orthorhombic CdS (cadmium sulphide) (No. 36); DFT (PBEsol); ρ: 4.823 g/cm³; avg. NN distance rNN: 2.526 Å; unit-cell parameter a: 4.133 Å; b: 7.159 Å; c lattice constant: 6.725 Å; mean bond length between the Cd site and its 4 nearest neighbours: 2.528 Å [measured: CdS (hexagonal, P63mc): density 4.8 g/cm³]